Compound, Case, Functional, Remark, Result
(2×1) phase of H-covered Si(001), "reaction Si3H8(g) + H* → SiH3* + Si2H6(g) (exchange with a surface group; the molecule's Si atom gives one of its own H atoms to the leaving group, and takes the surface's) at a surface Ge atom next to Ge, periodic surface cell, 2.36 nm²", r2SCAN+rVV10, not checked against measurements, "activation barrier (from the adsorbed state) 1.91 eV; transition-state energy (relative to the separated reactants) 1.48 eV; reverse barrier (from the adsorbed products) 2.07 eV; overall barrier (largest rise from any state to a later one, desorption included) 1.91 eV"
β-Si3N4(0001) surface terminated with 6.0 OH nm⁻² and 6.0 NH nm⁻², "reaction OH* + BuSH → SBu* + H2O (BuSH = butanethiol), simulation cell cross-section 1.50 nm²", HSE06-D3(BJ)//r2SCAN+rVV10, r2SCAN+rVV10 missed its lab check on barriers; the slab has a lower form, activation barrier (from the adsorbed state) 2.42 eV; transition-state energy (relative to the separated reactants) 1.77 eV